DFT results

With DFT-r2SCAN, we obtain for CsCaSb (P4/nmm) an electronic part of the relative permittivity at the r²SCAN level of 5.56.
Calculations on the UAl3Si (010) surface (Cmmm) with RPBE yield a RPBE molecular adsorption energy of H2O of -0.24 eV.
With DFT-PBEsol, we obtain for a neutral O monovacancy (VO) in KSrBi2O6 (Pmc2_1) (O-rich) an E_f of 1.03 eV.
Calculations on PbMgF6 (R-3) with r2SCAN+rVV10 yield a D_calc of 5.47 g/cm³, an E_compound − E_competing phases of -23 meV atom⁻¹ and a cohesive energy of 4.07 eV per atom.